Simulation summary

Task: estimate the MS2 result for InAl₂Sb₂As (P3m1).
Answer: V/N 28.8 Å³ per atom